First-principles data

crystal	symmetry	method	remark	result	lab value
orthorhombic Al2O3	No. 58	vdW-DF3-opt2	-	theoretical E_gap 3.38 eV	Al2O3 (phase not stated): band gap = 8.8 eV (approximate)
hexagonal Nb4B2SnAs	No. 187	rSCAN	doubtful: it includes the strain energy of another functional's geometry	formation energy from the elements -0.64 eV/atom	-